First-principles data

HgSnSTe (space group P2/m) (with the lattice vectors of PbSnSTe) was studied in r²SCAN, where its density of electronic states g(E) within roughly 0.2 eV on either side of the Fermi level equals 0.300 states/eV per atom.